First-principles data

AuSn3As (C2/m); r2SCAN+rVV10; Sn–As nearest-neighbor distance: 2.69 Å; Au–Sn nearest-neighbor distance: 2.71 Å
SrGaSbO5 (C2/c); DFT (r2SCAN); Ga–O nearest-neighbor distance: 1.84 Å; Sb–O nearest-neighbor distance: 1.95 Å; Sr–O nearest-neighbor distance: 2.45 Å
BaSr3Si2 (Pmc21); DFT (r2SCAN); Sr–Si nearest-neighbor distance: 3.16 Å; Ba–Si nearest-neighbor distance: 3.36 Å
Pm6ReO12 (R-3); DFT (r2SCAN); Re–O nearest-neighbor distance: 1.94 Å; Pm–O nearest-neighbor distance: 2.28 Å
C13H8Br2ClN3O2 (P-1); r2SCAN+rVV10; C–Cl nearest-neighbor distance: 1.73 Å; C–Br nearest-neighbor distance: 1.89 Å
Ac2HgS4 (C2/m); r2SCAN+rVV10; Hg–S nearest-neighbor distance: 2.32 Å; Ac–S nearest-neighbor distance: 2.88 Å
YTi2In4 (I4/mmm); DFT (r2SCAN); dNN(Ti–Ti): 2.91 Å; dNN(In–In): 2.92 Å; Y–In nearest-neighbor distance: 3.07 Å
Ca(BF4)2 (calcium tetrafluoroborate) (C2/m); DFT (r2SCAN); B–F nearest-neighbor distance: 1.36 Å; Ca–F nearest-neighbor distance: 2.26 Å
BiCd(BF4)F6 (P21/c); DFT (r2SCAN); B–F nearest-neighbor distance: 1.40 Å; Bi–F nearest-neighbor distance: 1.97 Å; Cd–F nearest-neighbor distance: 2.27 Å
Y6Ni2Pd (Immm); DFT (r2SCAN); dNN(Ni–Ni): 2.24 Å; Y–Ni nearest-neighbor distance: 2.70 Å; Y–Pd nearest-neighbor distance: 2.98 Å
Ba3SrCa2Mo2O12 (P-4m2); DFT (r2SCAN); Mo–O nearest-neighbor distance: 1.90 Å; Ca–O nearest-neighbor distance: 2.25 Å; Sr–O nearest-neighbor distance: 2.93 Å; Ba–O nearest-neighbor distance: 2.94 Å
Cu2HfSeS2 (C2/m); DFT (r2SCAN); Cu–S nearest-neighbor distance: 2.25 Å; Cu–Se nearest-neighbor distance: 2.36 Å; Hf–S nearest-neighbor distance: 2.50 Å
LiBa4Np3O12 (R-3); r2SCAN+U; Np–O nearest-neighbor distance: 2.01 Å; Li–O nearest-neighbor distance: 2.36 Å; Ba–O nearest-neighbor distance: 2.72 Å
gordonite (MgAl2(PO4)2(OH)2·8H2O); DFT (r2SCAN); H–O nearest-neighbor distance: 0.97 Å; P–O nearest-neighbor distance: 1.54 Å; Al–O nearest-neighbor distance: 1.86 Å; Mg–O nearest-neighbor distance: 2.05 Å
K2Mg3AcF12 (R-3m); DFT (r2SCAN); Mg–F nearest-neighbor distance: 1.97 Å; Ac–F nearest-neighbor distance: 2.55 Å; K–F nearest-neighbor distance: 2.57 Å
PdCuAg2 (Pmma); DFT (r2SCAN); Pd–Cu nearest-neighbor distance: 2.60 Å; Cu–Ag nearest-neighbor distance: 2.75 Å; Pd–Ag nearest-neighbor distance: 2.77 Å
Sc2Cu3Zn (P63/mmc); DFT (r2SCAN); dNN(Cu–Cu): 2.50 Å; Cu–Zn nearest-neighbor distance: 2.52 Å; Sc–Cu nearest-neighbor distance: 2.87 Å
HfAsSe (Immm); DFT (r2SCAN); dNN(As–As): 2.47 Å; Hf–Se nearest-neighbor distance: 2.71 Å
K2CeI6 (R-3); r2SCAN+rVV10; Ce–I nearest-neighbor distance: 3.02 Å; K–I nearest-neighbor distance: 3.50 Å
TlAuCl5 (P-1); r2SCAN+rVV10; Au–Cl nearest-neighbor distance: 2.29 Å; Tl–Cl nearest-neighbor distance: 2.36 Å
botallackite (dicopper chloride trihydroxide); r2SCAN+rVV10; O–H nearest-neighbor distance: 0.97 Å; Cu–O nearest-neighbor distance: 1.91 Å; H–Cl nearest-neighbor distance: 2.24 Å
Mn3GeC (Cmcm); DFT (r2SCAN); Mn–C nearest-neighbor distance: 1.99 Å; Mn–Ge nearest-neighbor distance: 2.55 Å
Ca2Ni3Si2 (C2/m); DFT (r2SCAN); Ni–Si nearest-neighbor distance: 2.25 Å; Ca–Ni nearest-neighbor distance: 2.94 Å
Lu5Si3C (P63/mcm); DFT (r2SCAN); Lu–C nearest-neighbor distance: 2.39 Å; Lu–Si nearest-neighbor distance: 2.91 Å
LaMgCu10 (Pmmm); DFT (r2SCAN); dNN(Cu–Cu): 2.43 Å; Mg–Cu nearest-neighbor distance: 2.69 Å; La–Cu nearest-neighbor distance: 2.96 Å
YSc2Mg (P4/mmm); DFT (r2SCAN); Sc–Mg nearest-neighbor distance: 3.16 Å; Y–Sc nearest-neighbor distance: 3.40 Å
CaYPd4Sn2 (P-6m2); DFT (r2SCAN); Pd–Sn nearest-neighbor distance: 2.72 Å; Y–Pd nearest-neighbor distance: 2.92 Å; Ca–Pd nearest-neighbor distance: 3.04 Å
SrZrNi2As2 (P63/mmc); DFT (r2SCAN); Ni–As nearest-neighbor distance: 2.32 Å; Zr–Ni nearest-neighbor distance: 2.80 Å; Sr–As nearest-neighbor distance: 3.20 Å
BiMgIO6 (P312); DFT (r2SCAN); I–O nearest-neighbor distance: 1.89 Å; Mg–O nearest-neighbor distance: 2.06 Å; Bi–O nearest-neighbor distance: 2.38 Å
Sr2MgRuO6 (R-3); DFT (r2SCAN); Ru–O nearest-neighbor distance: 1.91 Å; Mg–O nearest-neighbor distance: 2.03 Å; Sr–O nearest-neighbor distance: 2.61 Å
TlBiCdCl6 (P-31c); r2SCAN+rVV10; Cd–Cl nearest-neighbor distance: 2.63 Å; Bi–Cl nearest-neighbor distance: 2.72 Å; Tl–Cl nearest-neighbor distance: 3.15 Å
Cr(BF4)2 (C2/m); r2SCAN+U+rVV10; B–F nearest-neighbor distance: 1.35 Å; Cr–F nearest-neighbor distance: 1.98 Å